DFT results

compound; symmetry; case; method; remark; CBM effective mass [m_e]
BiCsS2; R3m, no. 160; in the RbBiS2 lattice; GGA-PBEsol; -; 0.22
Ga2Te5; I4/m, no. 87; -; GGA-PBEsol; doubtful; 0.15
C14H4Se12; P21, no. 4; in the C14H4S12 lattice; r2SCAN+D3(BJ); -; 2.18
Al2Ga6S3Se5; P3m1, no. 156; -; vdW-DF; -; 0.69
Au3VS3Te; R3m; -; GGA-PBEsol; doubtful; 1.79
GeO4Pb2; I4/mmm, no. 139; at 16 gigapascals; mTASK; -; 0.27
Br2HTl; I4/mcm, no. 140; +4.5% [110]/[001] shear strain; r²SCAN; -; 0.32
Bi4Se7S; Cm; -; r2SCAN+rVV10; doubtful; 0.24
Ag4Cd2GeS8Si; Pm, no. 6; -; GGA-PBEsol; -; 0.15
Bi2MgO4; C2/m, no. 12; at 3 gigapascals; HSE; -; 0.65
AgF6Na2Tl; R3, no. 146; (11-20) biaxial strain, ε_∥ = -3%, ε_⊥ = 0; HSE; -; 0.60
RbTe; Pbam, no. 55; +0.8% uniaxial strain parallel to [100]; DFT-LDA; -; 0.71